Calculated properties

Formula & Symmetry & Method & κ_L along the highest-κ_L direction (HSE06, 300 K) [W/m·K] \\
\hline
Ca₄Al₂Si₂O₁₁ & C2, #5 & hybrid DFT (HSE06) & 3.74 \\